Calculated properties

Calculations on the (11-20) surface of CaLaPTe in R3m (19.5 Å film) with HSE yield an ionization potential (IP) of 4.31 eV.